DFT results

Compound & Symmetry & System & Functional & Result \\
\hline
SrY$_{2}$Ag$_{3}$ & P4/mmm & - & r2SCAN & nearest neighbours (Y–Ag) 3.06 Å; nearest neighbours (Sr–Ag) 3.43 Å \\
azoimide & Cc & - & r²SCAN+rVV10 & volume 11.4 Å³/atom \\
TmFeO3 & P63cm & - & r²SCAN+U & electron mass (in the ab plane) 4.4 m_e \\
chromium aluminium carbide MAX phase & P6$_{3}$/mmc & - & r2SCAN & field gradient Vzz (Cr) 0.82 ×10²¹ V/m²; field gradient's asymmetry (Cr) 0.89; quadrupole coupling size (Cr) 2.98 MHz; highest NQR line (Cr) 1.67 MHz; field gradient Vzz (Al) -3.33 ×10²¹ V/m²; field gradient's asymmetry (Al) 0.04 \\
C12H12Br2CdN2O2 & P-1 & - & r²SCAN+rVV10 & elastic constant (C24) 11.3 GPa; elastic constant (C25) -7.2 GPa; elastic constant (C26) -4.7 GPa; elastic constant (C34) 3.1 GPa; elastic constant (C35) -9.1 GPa; elastic constant (C36) 0.5 GPa \\
Sc4Rh3Ag & P4/mmm & - & r2SCAN & plasma frequency 4.34 eV; rms Fermi velocity 5.53 ×10⁵ m/s; resistivity times mean free path 15.5 ×10⁻¹⁶ Ω m²; lowest plasma frequency 4.15 eV; highest plasma frequency 4.71 eV; resistivity times mean free path along best axis 14.0 ×10⁻¹⁶ Ω m² \\
BaMgSb$_{2}$ & I4/mmm & - & r²SCAN+rVV10 & unscreened plasma energy of free electrons 3.27 eV; least unscreened plasma energy over polarisations 0.16 eV; lowest plasmon 1.77 eV; width of clear window above plasmon 0.00 eV; sunlight absorbed by an opaque piece 56 %; daylight through a 10 nm film 65 % \\
K$_{3}$BiPu$_{3}$Se$_{8}$ & R$\bar{3}$m & - & r²SCAN+rVV10 & nearest neighbours (Pu–Se) 2.88 Å; nearest neighbours (Bi–Se) 2.96 Å; nearest neighbours (K–Se) 3.29 Å \\
NaLiB$_{2}$N$_{2}$H$_{10}$ & P$\bar{1}$ & - & r2SCAN & shear modulus 6.2 GPa; Young's modulus 16.4 GPa; Poisson ratio 0.33; density 1.07 g/cm³; hydrostatic bulk modulus 14.8 GPa; universal anisotropy index 3.9 \\
Y$_{2}$Sc$_{3}$Sn$_{4}$ & P2$_{1}$/c & - & r2SCAN & elastic constant (C11) 123 GPa; elastic constant (C12) 49.6 GPa; elastic constant (C13) 37.5 GPa; elastic constant (C22) 129 GPa; elastic constant (C23) 38.6 GPa; elastic constant (C33) 152 GPa \\
Y$_{3}$Fe & Pnma & - & r2SCAN & states at the Fermi level 0.97 per eV per atom \\
Ba$_{2}$GaRuO$_{6}$ & Fm$\bar{3}$m & 99Ru Mössbauer spectrum & r2SCAN & isomer shift against Ru metal (Ru) -0.06 mm/s; quadrupole coupling (Ru) 0.00 mm/s; field gradient Vzz (Ru) -0.039 ×10²¹ V/m²; field gradient's asymmetry (Ru) 0.00 \\
ErV2Ga4 & I4/mmm & - & r2SCAN & energy of formation -0.52 eV/atom \\
Mg$_{3}$InGaO$_{6}$ & R3m & - & r2SCAN & energy of formation -2.48 eV/atom \\
Pd$_{8}$AgSb$_{2}$ & Immm & - & r2SCAN & states at the Fermi level 0.31 per eV per atom \\
BaLaAuSe3 & Cmcm & - & r²SCAN+rVV10 shifted to the HSE06 gap & calculated onset above band gap 0.27 eV; onset of direct absorption at 10 per μm 2.97 eV; direct absorption at 589 nm 0.00 per μm; efficiency of an ideal solar cell 0.5 μm thick by direct absorption 13.6 % \\